Calculated properties

When a sheet of MoReTe4 is calculated with r²SCAN+rVV10 (remark: doubtful: it includes the strain energy of another functional's geometry), the formation energy is 0.00 eV/atom.

We ran GGA-PBE on W3NbGe2Si6 (Cm, no. 8) (remark: doubtful: it includes the strain energy of another functional's geometry) and found that its formation energy is -0.26 eV/atom.

When V2Hf3N5 (Immm, no. 71) is calculated with r²SCAN (remark: doubtful: it includes the strain energy of another functional's geometry), the formation energy is -1.69 eV/atom.

When C15 Pd2Ca is calculated with GGA-PBEsol, the formation energy is -0.68 eV/atom.

When ordered InAs0.5Sb0.5 (P-4m2, no. 115) is calculated with PBEsol+D3(BJ)+SOC, the formation energy is -0.04 eV/atom.

When NiCo3Si8 (Pm-3m, no. 221) is calculated with DFT-LDA, the formation energy is -0.60 eV/atom.

When MnLi3Rb2O4 (Ibam, no. 72) is calculated with PBE+U, the formation energy is -1.92 eV/atom.

We ran GGA-PBE on CoMn3Y (R-3m, no. 166) and found that its formation energy is 0.24 eV/atom.

When AgCu3Ni2Sn2 (Pm) is calculated with r²SCAN, the formation energy is 0.04 eV/atom.

We ran PET-OMAD-S (machine-learned potential) on MoTiN (R3m, no. 160) and found that its formation energy is -0.95 eV/atom.

When ZnSc2PbO6 (P-6m2) is calculated with r²SCAN, the formation energy is -2.33 eV/atom.

When ordered HgS0.875Se0.125 (P3m1, no. 156) is calculated with PBE+D3 (remark: doubtful: it includes the strain energy of another functional's geometry), the formation energy is -0.16 eV/atom.

We ran PET-OMat-S (machine-learned potential) on AlB3P4 (Imm2, no. 44) (remark: doubtful: it includes the strain energy of another functional's geometry) and found that its formation energy is 0.21 eV/atom.

When Al2ScLaO6 (I-42m, no. 121) is calculated with SevenNet-0 (machine-learned potential), the formation energy is -3.23 eV/atom.

We ran GGA-PBEsol on ordered W0.25Mo0.75 (Cmmm, no. 65) and found that its formation energy is 0.00 eV/atom.

We ran GGA-PBEsol on GePbC (P3m1) and found that its formation energy is 0.89 eV/atom.

We ran GGA-PBE on ZnSiCl6 (R-3, no. 148) and found that its formation energy is -0.91 eV/atom.

We ran PBE+U on Gd2CaSe4 (Pnma, no. 62) and found that its formation energy is -2.17 eV/atom.

When PbSn2SiO8 (C2, no. 5) is calculated with GGA-PBEsol (remark: doubtful: it includes the strain energy of another functional's geometry), the formation energy is -1.62 eV/atom.

We ran vdW-DF on IrOS (P3m1) and found that its formation energy is -0.45 eV/atom.

When Zn3Sn2O5 (R3m, no. 160) is calculated with GGA-PBEsol, the formation energy is -1.26 eV/atom.

We ran r²SCAN on Cu2AgIr (P2/m, no. 10) (remark: doubtful: it includes the strain energy of another functional's geometry) and found that its formation energy is 0.24 eV/atom.

We ran PBE+U on Co2SrBa3O6 (Cc, no. 9) and found that its formation energy is -2.43 eV/atom.

We ran MS2 on GeBiSb3Se7 (P3m1, no. 156) (remark: doubtful: it includes the strain energy of another functional's geometry) and found that its formation energy is -0.22 eV/atom.